Computed values

With rev-vdW-DF2, we obtain for SiICH3 adsorbate on Mo3Si(110), Si-terminated (remark: this method missed its lab check) a formation energy ΔEf with respect to gaseous CH4, SiH4, HI and H2 of -1.80 eV. With RPA@PBEsol//r2SCAN+rVV10, we obtain for the reaction 1/2 H2(g) → H(surface) on originally adsorbate-free Ge(100) with buckled dimer rows in p(2×2) order, with 12.5 H nm⁻² added by adsorption (1.28 nm² slab cell) (remark: r2SCAN+rVV10 missed its lab check on metals; a rebuilt layer, which a real surface needn't reach) a mean ΔE_rxn from zero up to this coverage of -0.21 eV. With PBEsol ΔSCF on r2SCAN+rVV10 geometries, we obtain for a C atom (in CH3O; bonded to 3 H and O) of reacted Hf(OMe)4 (split into C3H9HfO3 (on O and Si) and CH3O (on Si)) on dried amorphous SiO2, with strained, exposed Si and 1.4 free OH per nm² (coverage 0.69 per nm²) (remark: not checked against measurements; one small patch, and a learned potential made the glass; the surface is metastable, as it has a lower form; other products may be lower) a C 1s binding energy shift relative to C bonded to 3 H and O in gas-phase Hf(OMe)4 of -0.12 eV. With HSE06 on r2SCAN+rVV10 geometries, we obtain for layered hexagonal (held flat) GaN with O on 6.25% of the anion sites and compensating vacancies on 2.08% of the cation sites (stress-free, Ga47N45O3 cell) (remark: not checked against measurements) a ΔEv relative to wurtzite (anion alignment) of -0.07 eV and a ΔEc relative to wurtzite (anion-aligned) of 0.00 eV. Calculations on perovskite (SrTiO3)_4 containing 1 substitutional Zr at Ti positions (film orientation: (001), biaxial strain: 0%, SG: P1) with r2SCAN+rVV10 (remark: not checked against measurements; for one orientation of the dopants) yield an effective co-ordination number of zirconium of 6, a maximum deviation of zirconium from its ideal crystallographic position of 0.04 Å, a mean distance between titanium and its coordinating neighbours of 1.949 Å, a shortest Ti–ligand distance of 1.856 Å, an effective co-ordination number of titanium of 5.6 and a maximum deviation of titanium from its ideal crystallographic position of 0.14 Å. With r2SCAN+rVV10//rev-vdW-DF2, we obtain for the reaction CH2CC(O)CCHCHC* + O* → CHCC(O)CCHCHC* + OH* on the Ir(111) surface (remark: the same calculation in rev-vdW-DF2 missed its lab check; close to its periodic image, so may depend on the cell's size; a much lower path may exist) a ΔE‡ from the separately adsorbed reactants of 1.46 eV. Calculations on Mg2Rh (I4/mmm) with DFT-PBEsol (remark: not checked against measurements) yield an a-axis ρ₀λ figure of merit in the constant-mean-free-path approximation of 14.5 ×10⁻¹⁶ Ω m², a (ρ₀λ)_c, constant mean free path of 10.8 ×10⁻¹⁶ Ω m² and a product of bulk resistivity and electron mean free path, averaged over current directions, with constant mean free path of 13.0 ×10⁻¹⁶ Ω m². Calculations on gaseous Mo(OH)4 (name: tetrahydroxomolybdenum) with ωB97M-V//ωB97X-D3(BJ) (remark: not checked against measurements; a ground state's spin is unsure) yield an electron affinity E(optimized neutral) − E(optimized anion) of 0.86 eV and an E(neutral) − E(anion) at the anion's equilibrium geometry of 2.27 eV. With r2SCAN+rVV10, we obtain for tetrakis(dimethylamido)molybdenum adsorbed on a full inhibitor layer of acetic acid (bound by AcOH → C2H3O2* + ½ H2; 7.4 per nm²), less one molecule per cell, on clean (110) facet of W (in-plane cell area 1.48 nm²) (remark: not checked against measurements) a non-dissociative adsorption energy (negative if bound) of -0.47 eV. Calculations on the reaction Si2H6(g) → SiH3* + SiH3* (dissociative adsorption) at the two atoms of one dimer (bare Si and bare Si) on otherwise Br-covered Si(001)-2×1 (2.36 nm² cell) with r2SCAN+rVV10 (remark: not checked against measurements) yield an E_ads before reaction (negative = bound) of -0.60 eV and a product energy referenced to the separated reactants of -2.53 eV. With r2SCAN+rVV10, we obtain for planar-constrained hexagonal h-GaN with 2.08% of the cations replaced by Li and 4.17% by Zr (no applied stress, one SQS realization with cell contents Ga45Zr2LiN48) (remark: not checked against measurements) a total energy relative to the wurtzite structure of 411.5 meV per formula unit. With r2SCAN+rVV10, we obtain for Pd(acac)2 on α-Al2O3(0001) bearing 15.3 nm⁻² bridging OH (adsorbed as the whole molecule, 0.73 per square nanometre) a minimum H-bond length, surface O-H···O (H···acceptor distance) of 2.17 Å, a largest adsorption-induced change in Pd-O bond length of 0.019 Å, a largest adsorption-induced change in C-O bond length of 0.011 Å and a largest adsorption-induced change in C-H bond length of 0.010 Å. With RPBE//rev-vdW-DF2, we obtain for CH3C(C)C(CH2)CH3 adsorbed on Ru/Si-terminated CsCl-type RuSi(110) (remark: the same calculation in rev-vdW-DF2 missed its lab check) a formation energy ΔEf with respect to gaseous CH4 and H2 of 7.56 eV. With DFT-HSE06, we obtain for Na_W in free-standing monolayer 2H-WS2 (remark: such values missed their lab check) a trap level Et − Ev (+/0) of 0.23 eV, a donor ionization energy (+/0) of 2.13 eV, a (+1/0) charge transition level relative to the vacuum level of -5.88 eV, an acceptor ionization energy (0/-) of 1.17 eV, a trap depth Ec − Et (0/-) of 1.19 eV and a (0/-1) charge transition level relative to the vacuum level of -4.94 eV. Calculations on the breaking of the Si-N bond in a cluster model of SiCN, Si(NH2)3-N(CH3)2, on reaction with F⁻ in the aqueous phase (3 added explicit waters, c(etchant) = 1 mol/L, along the associative path) with ωB97M-V/SMD//B3LYP-D4 (remark: this method missed its lab check) yield a complexation free energy at 25 °C (reactant complex minus separated reactants) of 29.7 kJ mol⁻¹, a Gibbs energy of activation Δ‡G for TS1 measured from the isolated reactants (formation of the Si-F bond, 25 °C) of 70.9 kJ mol⁻¹, a G_rel of the 1st intermediate (adduct, T = 25 °C, referenced to separated reactants) of 55.9 kJ mol⁻¹, a second-intermediate free energy referenced to the free reactants (adduct, 25 °C) of 33.2 kJ mol⁻¹, a ΔG(separated reactants → Si-N cleavage TS3) at 25 °C of 50.2 kJ mol⁻¹ and a Gibbs energy ΔG of the post-reactive complex relative to the reactants at infinite separation (25 °C) of -6.2 kJ mol⁻¹. Calculations on a slab model of the orthorhombic Pca21 ZrO2 (001) surface (free-standing, 3 cation layers) (polar c axis, bare surfaces, positive and negative faces defined by the polarization before relaxation) with r2SCAN+rVV10 (remark: not checked against measurements) yield an energy of the uncleaved crystal above the bulk monoclinic phase (space group P21/c) of 34.8 meV per cation. With scalar-relativistic r2SCAN, we obtain for a pair of neutral Ca and Sn atoms in vacuum (lowest-lying state found, taken as positive with the positive pole at Sn) a dipole moment with the atoms 1.2 Å apart of -7.44 D, a dipole moment with the atoms 1.3 Å apart of -7.50 D, a dipole moment with the atoms 1.4 Å apart of -7.48 D, a dipole moment with the atoms 1.5 Å apart of -7.46 D, a dipole moment with the atoms 1.6 Å apart of -7.48 D and a dipole moment with the atoms 1.8 Å apart of -7.63 D. Calculations on vanadium (V, which isn't a vacancy) on Al's site in zinc-blende AlAs (F-43m) with DFT-HSE06 yield a V–As nearest-neighbour bond length for charge 0 of 2.47 Å, a Δr(V) from the lattice site, q = 0 of 0.06 Å, a V–As nearest-neighbour bond length for charge -1 of 2.51 Å and a Δr(V) from the lattice site, q = -1 of 0.09 Å. Calculations on the reaction HfCl* + H* → Hf* + HCl* on Si-terminated HfSi(210) (axes b < c < a) with harmonic transition-state theory on optB88-vdW//rev-vdW-DF2 (remark: the same calculation in rev-vdW-DF2 missed its lab check on barriers; freeing the products takes more than this barrier; no saddle, and the path may rise further; a reactant or product has no intact minimum) yield a log10 k_fwd (s⁻¹ per site, unit coverages) at 200 °C of -13.6, a log10 k_fwd (s⁻¹ per site, unit coverages) at 300 °C of -8.7 and a log10 k_fwd (s⁻¹ per site, unit coverages) at 400 °C of -5.2. Calculations on the etch step (*C)3SiH + NF2(g) → (*C)3Si• + NHF2(g) (NF2• taking H) on 4H-SiC(0001), with one H on each top Si atom (0.98 nm² cell) with HSE06-D3(BJ)//r2SCAN+rVV10 (remark: on the hexagonally stacked one of this polytype's two terraces) yield a lowest unoccupied orbital energy ε_LUMO of the slab relative to E_vac (post-step, any volatile product removed) of -3.43 eV. Calculations on non-crystalline Ni50Zr50 (non-spin-polarized DFT) with PBEsol on rescaled r2SCAN cells (remark: not checked against measurements; a learned potential made the glass) yield a density of 7.70 g/cm^3. Calculations on cleavage along the (311) plane of magnesium aluminate (MgAl2O4) (Fd-3m) (spinel structure, a cut that shares one atomic plane's atoms between the two sides, with O outermost on both sides) with HSE06 on r2SCAN geometries (remark: not checked against measurements; may depend on the slab's thickness) yield a relaxed cleavage energy (sum over both faces, 1×1 cell) of 3.86 J/m². With rev-vdW-DF2, we obtain for CH4(ads) → CH3(ads) + H(ads) on Rh(111) with a preadsorbed CH3 density of 7.9 nm⁻² (slab cell with a surface area of 1.01 nm²) (remark: not checked against measurements; the layer rearranges into a higher form than its reference, and a lower one may exist; the search may have missed a lower arrangement of the layer) a reaction energy for separately adsorbed reactants and products of 1.24 eV. Calculations on interstitial O in α-Ti (P63/mmc) (in the lowest form on its migration path) with RPBE (remark: the same calculation in PBEsol missed its lab check) yield a minimum principal component of the elastic dipole tensor (positive = expansive) of 1.9 eV, a middle principal value of the elastic dipole tensor Pij (positive = expands the crystal) of 1.9 eV and an elastic dipole tensor, max. principal value (> 0 for expansion) of 3.6 eV.